Computed values

formula	case	method	remark	result
reduced-density amorphous InGaZnO₄ (ρ = 5.53 g cm⁻³)	without defects	LAK ΔSCF on r2SCAN geometries	such values missed their lab check; a learned potential made the glass	change in the mean binding-energy difference O 1s less In 3d (relative to crystalline In2O3, highest of 8 quenched samples) 0.29 eV; 1σ dispersion over 8 quenched configurations of the change in the site-averaged BE difference, O 1s minus In 3d 0.10 eV; change in the mean binding-energy difference O 1s less Zn 2p (relative to crystalline ZnO, mean over 8 quenched samples) -0.28 eV; change in the mean binding-energy difference O 1s less Zn 2p (relative to crystalline ZnO, lowest of 8 quenched samples) -0.43 eV; change in the mean binding-energy difference O 1s less Zn 2p (relative to crystalline ZnO, highest of 8 quenched samples) -0.09 eV; 1σ dispersion over 8 quenched configurations of the change in the site-averaged BE difference, O 1s minus Zn 2p 0.11 eV
gaseous Ir(thd)(CO)2	thd: 2,2,6,6-tetramethyl-3,5-heptanedionato	PBE0-D3(BJ)	-	Ir-O bond distance, center to ligand 2.017 angstrom; Ir-C bond distance, center to ligand 1.832 angstrom; IAO net atomic charge on the central iridium atom 0.55 e; QTAIM charge on the central Ir 0.85 e
reactant complex of the gas-phase reaction Mo(cyclo[CH2CHCHCHCHCHCH])(CO)2 + cyclo[NHSiH2NHSiH2] → MoH(cyclo[CH2CHCHCHCHCHCH])(cyclo[NSiH2NHSiH2])(CO)2	singlet; second reactant: a molecular model of a silazane ring of two Si; surface modeled: silicon nitride	ωB97X-D3(BJ)	-	internuclear distance R(Mo–Si) of the additional bond between the two reactant fragments 2.51 angstrom; Mayer bond order of the additional Mo–Si bond between the two reactants 0.64; internuclear distance R(Mo–H) of the additional bond between the two reactant fragments 1.72 angstrom; Mayer bond order of the additional Mo–H bond between the two reactants 0.54; internuclear distance R(C–Si) of the additional bond between the two reactant fragments 2.61 angstrom; Mayer bond order of the additional C–Si bond between the two reactants 0.13
COH* → CO* + H* step on the Si-terminated RhSi(011) slab (MnP prototype, axes b < a < c)	-	r2SCAN+rVV10//rev-vdW-DF2	the same calculation in rev-vdW-DF2 missed its lab check	reaction barrier measured from the adsorbed reactant 0.40 eV